Calculated properties

1,3-dimethylimidazol-2-ylidene adsorbed on β-Si3N4(0001) with 6.0 NH2 and 6.0 NH per nm², undissociated, 0.67 molecules/nm² by r²SCAN+rVV10 -> d_min(H···N) for N-H···N hydrogen bonds donated by the surface 2.32 Å
GaF3(01-12) at its fivefold site, reaction Ga(OCH3)3* → Ga vacancy + Ga(OCH3)3(g) at a top Ga atom (originally bonded to 5 F), 2.01 nm² cell by RPBE//r²SCAN+rVV10 (remark: not checked against measurements; a state may be metastable) -> desorption energy of the volatile etch product 1.39 eV
InGaZnO4 in the amorphous state, O atom (of those within 4 Å) whose 1s level changes most at an O vacancy (charge +2) by r²SCAN with half a core hole (remark: such values missed their lab check; a learned potential made the glass; some sites include a lasting rearrangement of the glass) -> variability (1 SD) of the shift in the intensity-weighted mean energy of the O K-edge absorption across 64 sites 0.31 eV, first-moment (centroid) shift ΔE of the O K-edge absorption versus the same atom in the defect-free host, mean for the 3 sites coordinated to 2 Ga and 2 Zn -0.14 eV, first-moment (centroid) shift ΔE of the O K-edge absorption versus the same atom in the defect-free host, mean for the 4 sites coordinated to 2 In and 1 Ga -0.32 eV, shift of the centroid of the O K-edge absorption (relative to the same atom without the defect, mean over the 9 sites where it's bonded to 2 In, 1 Ga and 1 Zn) -0.08 eV, first-moment (centroid) shift ΔE of the O K-edge absorption versus the same atom in the defect-free host, mean for the 6 sites coordinated to 3 In and 1 Ga -0.42 eV, first-moment (centroid) shift ΔE of the O K-edge absorption versus the same atom in the defect-free host, mean for the 4 sites coordinated to 3 In and 1 Zn -0.16 eV
Mo (110), bare, inhibitor layer of p-toluidine (bound by toluidine → C7H8N* + ½ H2), 1.54 nm² of surface per supercell by RPBE//r²SCAN+rVV10 (remark: r2SCAN+rVV10 missed its lab check on layers' densities and losses) -> saturation uptake per unit area, until sites run out or further molecules gain over 2.0 eV less than the first 2.0 molecules per nm²
gas-phase abstraction Ni(acac)2 + H → Ni(CH3C(O)CHC(CH2)O)(acac) + H2, acac: acetylacetonate by ωB97X-D3(BJ) (remark: a ground state's spin is unsure) -> reacting C-H bond length in reactant 1 1.10 Å, Mayer's bond order for the reacting carbon-hydrogen bond in the first-listed reactant 0.96, Ni partial charge in the first reactant (Hirshfeld scheme) 0.42 e, Hirshfeld charge q(C) at the first reactant's reaction site -0.12 e
amorphous TiO2 with 4.1 OH per 100 Å² of surface, reaction O-H* + RuCpEt(CO)2 → O-RuEt(CO)2* + CpH (RuCpEt(CO)2 = dicarbonyl(cyclopentadienyl)(ethyl)ruthenium), cell footprint 1.46 nm², gas pressure set to 10 Pa by transition-state theory on HSE06-D3(BJ)//r²SCAN+rVV10 (remark: r2SCAN+rVV10 missed its lab check on sticking probabilities; a higher saddle may lie on the way; one patch of a glass that a learned potential made; with estimated vibrations) -> log10(net TOF / s⁻¹) at 150 °C, without competing reactions -6.8, log10(net TOF / s⁻¹) at 250 °C, without competing reactions -5.2, log10(net TOF / s⁻¹) at 350 °C, without competing reactions -4.2, log10(net TOF / s⁻¹) at 450 °C, without competing reactions -3.5
Ti-alloyed polar Pca2₁ ZrO2 with Ti on 6.25% of cation sites, biaxially strained (-1%) (111) film, one Zr30Ti2O64 special quasi-random supercell, monodomain state, direction 1 the long axis and direction 3 the polar axis, with P measured from fluorite by r²SCAN (remark: not checked against measurements) -> substrate-clamped piezoelectric constant d33,f in the out-of-plane direction -3.02 pm/V
a-InGaZnO (In:Ga:Zn = 1:3:2) with one O atom replaced by N, in place of an O atom that had two Ga neighbors at 1.84 and 1.85 Å and one Zn neighbor at 1.99 Å by DD-PBE0 (remark: a learned potential made the glass; not checked against measurements, and a related check on crystals missed; a single hole may be bound too weakly; one site in one model) -> (1+/0) charge transition level below the CBM 1.70 eV, (0/1-) charge transition level below the CBM 1.36 eV, (1+/0) charge transition level above the VBM 2.28 eV, (0/1-) charge transition level above the VBM 2.62 eV
a single Ta adatom on Cu(110) by r²SCAN+rVV10 (remark: the adatom is metastable, as it's lower once it enters or rearranges the surface) -> energy change when the adatom swaps with a surface atom -0.890 eV
substitutional F at the O site in amorphous In2O3, charge state +1, fluoride ion, F–In bond lengths 2.23, 2.26 and 2.56 Å by r²SCAN (remark: a learned potential made the glass) -> highest harmonic wavenumber of the defect with the host atoms frozen 351 cm^-1, net atomic charge of that F from Bader analysis -0.82 e
Si3H8(a) + F(a) → SiH3SiH2SiH2(a) + HF(a) on TaSi2(10-12) (Si-terminated) by harmonic transition-state theory on RPBE//rev-vdW-DF2 (remark: a lower path, on which other bonds change too, may exist; only an estimate, as no saddle converged) -> log10 k_fwd (s⁻¹ per site, unit coverages) at 200 °C -7.4, log10 k_fwd (s⁻¹ per site, unit coverages) at 300 °C -3.7, log10 k_fwd (s⁻¹ per site, unit coverages) at 400 °C -1.1, log10 of the site-normalized backward rate constant in s⁻¹ at unit coverages, 300 °C 0.1
Nb3Si2 in P4/mbm, r2SCAN-optimized geometry by PBEsol + Boltzmann transport with a constant mean free path (remark: the same calculation in r2SCAN missed its lab check) -> ordinary RH at 295 K (H ∥ a, low-field limit, negative if electron-like) -1.60 ×10⁻¹⁰ m³/C, RH (ordinary, B → 0, B ∥ c, T = 295 K, negative if electron-like) -3.18 ×10⁻¹⁰ m³/C, ordinary Hall coefficient R0 in the weak-field limit at 295 K, averaged over directions (negative for electron-like carriers) -2.12 ×10⁻¹⁰ m³/C
an isolated pair of neutral F and Hg atoms, lowest electronic state found, classical scattering by the repulsive part of the potential, by centre-of-mass energy by scalar-relativistic Hartree-Fock (remark: not checked against measurements) -> diffusion cross section at 100 eV 3.41 Å², diffusion cross section at 300 eV 2.06 Å², diffusion cross section at 1000 eV 1.06 Å², diffusion cross section at 3000 eV 0.519 Å²
gas-phase dissociative ionization e⁻ + CoCp(CO)(NH3) → Co(CO)(NH3)⁺ + Cp + 2 e⁻ by r²SCAN-D4//ωB97X-D3(BJ) (remark: not checked against measurements; a ground state's spin is unsure) -> thermodynamic energy threshold E_thr at 0 K 8.96 eV
amorphous Al2SiO5, reaction Al-O + H2O → Al-OH + H-O of one molecule with one Al-O bond, at one 1.7 Å bond picked for a low transition state and for a low product, with the attacked Al bonded to 4 O, and the leaving O to 2 Al at an angle of 126° to the bond by r²SCAN+rVV10 (remark: barely checked against measurements; a learned potential made the glass; other bonds change too; probably about 0.2 eV too low, to judge by coupled cluster on molecules; the search is unsure in glasses with a metal; includes the molecule's move from another atom, where it may react more easily; next to no barrier is left with zero-point energy; the attacked bond doesn't fully break) -> activation barrier ΔE‡ referenced to the molecule's most stable precursor state at the bond 0.07 eV
cyclo[C(CH)CH(O)CHCCCH] adsorbed on Ru(10-11) by r²SCAN+rVV10//rev-vdW-DF2 (remark: the same calculation in rev-vdW-DF2 missed its lab check) -> formation energy (gas-phase references: CH4, H2O, H2) 7.45 eV